G0W0 from r2SCAN (with r2SCAN's spin-orbit coupling added) predicts that Zn₄Se₃S [#215] has a calculated spin-orbit-corrected G0W0 minimum direct gap of 2.79 eV and a calculated Eg,dir − Eg (G0W0+SOC) of 0.00 eV.

G0W0 from r2SCAN (with r2SCAN's spin-orbit coupling added) predicts that AgScSe₂ [#160] has a calculated spin-orbit-corrected G0W0 minimum direct gap of 2.59 eV and a calculated Eg,dir − Eg (G0W0+SOC) of 0.69 eV.